Simulation summary

Cu(vtms) adsorbed on Al/Cu-terminated η2-CuAl(001) (axes b < c < a), vtms: vinyltrimethylsilane, SiC5H12 by rev-vdW-DF2 -> minimum bond length from adsorbed-species copper to surface aluminum 2.40 angstrom, minimum Cu-Cu bond length between adsorbate and surface 2.49 angstrom, minimum bond length from adsorbed-species carbon to surface aluminum 2.19 angstrom, d_max(Cu-C) within the adsorbate 2.21 angstrom, C-C bond length of the adsorbed species 1.53 angstrom, d_max(C-Si) within the adsorbate 1.89 angstrom